Computed values

| Formula | Space group | Functional | Remark | Average Se-site bond length (6 nearest neighbors) [Å] |
|---|---|---|---|---|
| La2YIn3Se6 | C2/m | r2SCAN meta-GGA | - | 3.149 |
| Mn3SeO8 | P2 | r2SCAN meta-GGA | not the ground state | 1.977 |